Calculated properties

layered hexagonal AlN with buckling suppressed by constraint, wz (0001) in-plane lattice, ε∥ = -2% by DFT-LDA (remark: not checked against measurements) => energy relative to the wurtzite film 583.8 meV per formula unit